Computed values

## amorphous InGaZnO_x (In/Ga/Zn molar ratio 2/1/2), O atom (bonded to 2 In and 1 Ga; 2.77 Å from the defect) at interstitial H (charge -1; as H on metal; nearest metals Ga at 1.6 Å, Ga at 1.9 Å, Zn at 3.1 Å, In at 3.1 Å and Ga at 3.4 Å)
LAK on r2SCAN geometries results
remark: such values missed their lab check; a learned potential made the glass; usually not the lowest form at this charge; includes a lasting rearrangement of the glass
electric quadrupole coupling constant C_Q of the O-17 nucleus: 5.92 MHz

## amorphous InGaZnO_x (In/Ga/Zn molar ratio 4/1/1), O atom (bonded to 2 In and 1 Ga; 3.40 Å from the defect) at an O vacancy holding one H (charge +1; as H on metal; the missing O was bonded to 2 In, 1 Ga and 1 Zn; nearest metals Ga at 1.6 Å, Zn at 2.1 Å, In at 2.4 Å, In at 2.5 Å and Ga at 3.2 Å)
HSE06 on r2SCAN geometries results
remark: such values missed their lab check; a learned potential made the glass
electric quadrupole coupling constant C_Q of the O-17 nucleus: 5.91 MHz

## glassy InGaZnO4, O atom (bonded to 1 In, 1 Ga and 1 Zn; 3.06 Å from the defect) at an O vacancy with one H 3.5 Å away (charge -1; as H on metal; the missing O was bonded to 3 In and 1 Ga; the metals nearest to the vacant site are In at 1.6 Å, In at 1.8 Å, In at 2.2 Å, Zn at 3.5 Å and Ga at 3.6 Å)
DFT (r2SCAN) results
remark: such values missed their lab check; a learned potential made the glass; metals trap two of the electrons, and in HSE06 such forms are almost never as stable as charge +1; the sign means little, as η is near 1
electric quadrupole coupling constant C_Q of the O-17 nucleus: 4.82 MHz
quadrupole asymmetry parameter η: 0.96

## amorphous In-Ga-Zn oxide (In:Ga:Zn = 10:1:1), O atom (bonded to 4 In at 2.09 to 2.39 Å), defect-free, quenched sample 7
HSE06 on r2SCAN geometries results
remark: such values missed their lab check; a learned potential made the glass
electric quadrupole coupling constant C_Q of the O-17 nucleus: -2.00 MHz